DFT results

| Crystal | System | Functional | Remark | Result |
|---|---|---|---|---|
| 6-atom Nb cluster on the Ir(111) surface | lowest-energy 2D structure, lying flat | r2SCAN+rVV10 | - | shortest Nb-Nb distance in the cluster 2.81 angstrom; closest contact with a surface Ir atom 2.49 angstrom; sum of the Bader charges of the cluster atoms 4.18 e; cluster-projected net spin moment, Hirshfeld scheme 4.7 μ_B; adhesion energy of the cluster to the support, without cluster relaxation energy (positive = attractive) 25.89 eV |
| 4-atom niobium nucleus on the clean RuAl(110) surface | lowest in energy among the heaped or upright isomers | PBEsol | - | shortest Nb-Nb distance in the cluster 2.46 angstrom; closest contact with a surface Ru atom 2.45 angstrom; sum of the Bader charges of the cluster atoms 0.83 e; cluster-projected net spin moment, Hirshfeld scheme 0.0 μ_B; adhesion energy of the cluster to the support, without cluster relaxation energy (positive = attractive) 11.87 eV |
| 2-atom Nb nanocluster on a single-layer 1T-HfS2 nanosheet | lowest-energy 2D structure, lying flat | r2SCAN+rVV10 | - | shortest Nb-Nb distance in the cluster 3.05 angstrom; closest contact with a surface S atom 2.34 angstrom; sum of the Bader charges of the cluster atoms 1.78 e; cluster-projected net spin moment, Hirshfeld scheme 1.4 μ_B; adhesion energy of the cluster to the support, without cluster relaxation energy (positive = attractive) 7.49 eV |
| 2-atom Nb cluster on the Al(111) surface | lowest-energy 2D structure, lying flat | r2SCAN+rVV10 | - | shortest Nb-Nb distance in the cluster 2.30 angstrom; closest contact with a surface Al atom 2.58 angstrom; cluster-projected net spin moment, Hirshfeld scheme 0.0 μ_B; adhesion energy of the cluster to the support, without cluster relaxation energy (positive = attractive) 6.26 eV |
| Nb_2 adsorbed on the (2×1) O/W(110) surface with 0.50 ML O in triply coordinated sites | lowest energy found, reactions with the surface allowed | r2SCAN+rVV10 | it reacts with the surface, and a lower structure may well be missing | shortest Nb-Nb distance in the cluster 2.91 angstrom; closest contact with a surface O atom 1.88 angstrom; sum of the Bader charges of the cluster atoms 2.89 e; cluster-projected net spin moment, Hirshfeld scheme 0.0 μ_B; adhesion energy of the cluster to the support, without cluster relaxation energy (positive = attractive) 11.59 eV |
| 2-atom niobium nucleus on clean WC(0001) (W-terminated) | lowest-energy 2D structure, lying flat | r2SCAN+rVV10 | - | shortest Nb-Nb distance in the cluster 2.33 angstrom; closest contact with a surface W atom 2.61 angstrom; sum of the Bader charges of the cluster atoms 0.41 e; cluster-projected net spin moment, Hirshfeld scheme 0.0 μ_B; adhesion energy of the cluster to the support, without cluster relaxation energy (positive = attractive) 8.92 eV |
| 5-atom niobium nucleus on clean TiN(111) (Ti-terminated) | lowest in energy among the heaped or upright isomers | PBEsol | includes a change of the slab's own moment; the slab's magnetism may be an artefact | shortest Nb-Nb distance in the cluster 2.42 angstrom; closest contact with a surface Ti atom 2.66 angstrom; sum of the Bader charges of the cluster atoms -1.45 e; cluster-projected net spin moment, Hirshfeld scheme 0.0 μ_B; adhesion energy of the cluster to the support, without cluster relaxation energy (positive = attractive) 14.50 eV |
| 6-atom Nb cluster on the Cu(100) surface | lowest-energy 2D structure, lying flat | r2SCAN+rVV10 | - | shortest Nb-Nb distance in the cluster 2.32 angstrom; closest contact with a surface Cu atom 2.57 angstrom; sum of the Bader charges of the cluster atoms 1.94 e; cluster-projected net spin moment, Hirshfeld scheme 0.0 μ_B; adhesion energy of the cluster to the support, without cluster relaxation energy (positive = attractive) 14.90 eV |